First-principles data

crystal & space group & method & surface formation energy [J/m^2] \\
\hline
(10$\bar{1}$6)-oriented PaPt$_2$Al surface & P6$_3$/mmc, No. 194 & DFT-r2SCAN & 1.80 \\
(2 1 1)-oriented Ba$_8$As$_5$Cl surface & I$\bar{4}$, No. 82 & r²SCAN+rVV10 & 0.66 \\